Compound, Symmetry, System, Theory, Calculated energy gap [eV], experiment
ordered Hf0.5Ti0.5O2, I41md, +2.25% biaxial strain in the (001) plane, GW (G0W0 from PBE), 3.91, "Hf0.5Ti0.5O2 (orthorhombic, Pbcn): optical gap = 3.42 eV (film, annealed, indirect allowed transition, XPS Hf:Ti 0.38:0.62, optical absorption)"
KLaSn2O6, P4/mmm, -, PBEsol, 1.46, -